Simulation summary

formula  space group  system  theory  result
Cs3RbS2  P-4m2  at 0.5 GPa  DFT (r2SCAN)  a 5.652 Å; lattice parameter c 7.990 Å; crystallographic density Dx 3.568 g/cc; average distance from each atom to its closest neighbor 3.451 Å
Co2CrS4  P-42m  -  rVV10  a 5.191 Å; lattice parameter c 4.934 Å; crystallographic density Dx 3.723 g/cc; average distance from each atom to its closest neighbor 2.167 Å
LaAgIn5  #123  -  DFT (r2SCAN)  a 4.882 Å; lattice parameter c 7.594 Å; crystallographic density Dx 7.532 g/cc; average distance from each atom to its closest neighbor 3.011 Å
Ta2Nb7  #12  +2% biaxial strain in the (100) plane  DFT (r2SCAN)  a 13.25 Å; b 4.762 Å; lattice parameter c 5.598 Å; crystallographic density Dx 10.28 g/cc; average distance from each atom to its closest neighbor 2.756 Å; shortest Nb–neighbor distance in the first coordination shell 2.733 Å